Simulation summary

Calculations on CsAuP (Cmce) with HSE06 yield a theoretical direct band gap of 1.97 eV, a theoretical fundamental gap including spin–orbit effects of 1.37 eV and a theoretical minimum direct band gap with spin-orbit coupling of 1.90 eV.
With r²SCAN+rVV10, we obtain for Rb2Ag2ThTe4 (C2/m) an Ag–Te nearest-neighbor distance of 2.84 Å, a Th–Te nearest-neighbor distance of 3.13 Å and a Rb–Te nearest-neighbor distance of 3.61 Å.
Calculations on La5PtAg4 (P4/mmm) with r2SCAN (remark: metallic, and in good metals electrons carry most of the heat) yield a ratio of bulk to shear moduli (K/G) of 3.77, a speed of longitudinal sound waves of 3.16 km s⁻¹, a transverse elastic wave velocity v_t of 1.40 km s⁻¹, an average speed of sound of 1.58 km s⁻¹, a Debye temperature of 156 K and a minimum lattice thermal conductivity of 0.37 W m-1 K-1.
Calculations on Sc2MgIn (Cmcm) with r2SCAN yield a DOS at E_F of 0.59 per eV per atom.
With r²SCAN+rVV10, we obtain for SrNiBi3 (Pmn21) a heat of formation of -0.4 eV per atom.
Calculations on Ga2VCl8 (C2/c) with r²SCAN+U+rVV10 yield an occupation n_4s per Ga atom of 0.9, a mean energy of the filled gallium 4s states measured from the valence band edge of -9.30 eV, an occupation n_4p per Ga atom of 1.5, an occupation n_3d per V atom of 3.6, a mean energy of the filled vanadium 3d states measured from the valence band edge of -0.79 eV and an occupation n_3p per Cl atom of 5.4.
Calculations on CaCuSi4O10 (P4/ncc) with r2SCAN yield an electron mass m* in the basal (ab) plane of 39 m_e.
Calculations on Ba2NpO4 (I4/mmm) with r2SCAN yield a 300 K effective density of valence-band states N_V of 1.1e+20 per cm³, a VB1–VB2 splitting in the spin channel of the VBM of 0.02 eV and an E_VBM − E_VBM(opposite spin) of 2.64 eV.
With r2SCAN, we obtain for V4W3Cr2 (C2/m) an occupation n_3d per V atom of 3.9, a centre of gravity of the occupied V 3d states with respect to the Fermi energy of -1.60 eV, an occupation n_5d per W atom of 5.0, a centre of gravity of the occupied W 5d states with respect to the Fermi energy of -2.45 eV, an occupation n_3d per Cr atom of 5.2 and a centre of gravity of the occupied Cr 3d states with respect to the Fermi energy of -1.72 eV.
Calculations on CoCmO3 (R-3c) with r²SCAN+U yield an ab-plane hole mass of 5.0 m_e and an effective mass of holes in the c direction of 3.6 m_e.
With r2SCAN, we obtain for CdHCl (P21/c) an occupation n_4d per Cd atom of 10, a mean energy of the filled cadmium 4d states measured from the valence band edge of -7.73 eV, an occupation n_1s per H atom of 1.0, a mean energy of the filled hydrogen 1s states measured from the valence band edge of -5.53 eV, an occupation n_3p per Cl atom of 5.7 and a mean energy of the filled chlorine 3p states measured from the valence band edge of -3.20 eV.
With r²SCAN with spin–orbit coupling, we obtain for Na3BaSr2Sb3 (Amm2) an E_g (r2SCAN+SOC) of 1.25 eV.